DFT (PBEsol) run on Hf7ZrN8 in P-6m2, C substituting for N (site 4 of 4), 12.5% C finished: electronic DOS in a window of about ±0.4 eV centered on the Fermi energy = 0.238 states/eV per atom